Calculated properties

Formula, System, Functional, Remark, Weakening of adsorption relative to the clean surface (positive if weaker) [eV]
RuCl2(CO)3 on the (0001) surface of ruthenium precovered with 3.9 CH3 species per nm², surface cell area 1.02 nm², RPBE//rev-vdW-DF2, the same calculation in rev-vdW-DF2 missed its lab check on clean surfaces; it may split as it lands; an adsorbed state may be short-lived, 0.75
Cu(dmap)2 adsorbed on Al-terminated θ-CuAl2(001) precovered with 3.8 CH3 per nm², "1.83 nm² cell, dmap: 1-dimethylamino-2-propoxide", optB88-vdW//rev-vdW-DF2, "the same calculation in rev-vdW-DF2 missed its lab check on clean surfaces; the surface itself rearranges; the layer rearranges into a higher form than its reference, and a lower one may exist; a pose with a barely broken bond is lower; an adsorbed state may be short-lived; a bond is so stretched that an adsorbate may be little more than its pieces; the search may have missed a lower arrangement of the layer; the clean surface was searched harder than the layer", 0.17